First-principles data

Mg4TaNbN6 in C2
functional: hybrid DFT (HSE06)
remark: doubtful: it includes the strain energy of another functional's geometry
energy of mixing ΔE_mix (reference states: Mg2TaN3 and Mg2NbN3, both in space group C2/m): 0.295 meV/atom